Calculated properties

When TaSr2N3 (C2/c) is calculated with HSE06 hybrid DFT, the calculated band gap is 3.5 eV. When Zr10RhSb5 (I422) is calculated with r2SCAN meta-GGA, the modulus of elasticity in shear is 56 GPa and the tensile modulus is 145 GPa.